{"compound": "BCa2HN2", "space_group": "R-3m", "method": "LDA", "CBM effective mass [m_0]": 1.74}
{"compound": "AuF6Rb", "space_group": "R-3", "method": "LDA", "remark": "doubtful", "CBM effective mass [m_0]": 4.60}
{"compound": "CdF4N4Zn", "space_group": "C2/m", "method": "HSE06+D3(BJ)", "CBM effective mass [m_0]": 0.79}
{"compound": "BaSnN2", "space_group": "I-42d", "method": "SOGGA", "CBM effective mass [m_0]": 0.28}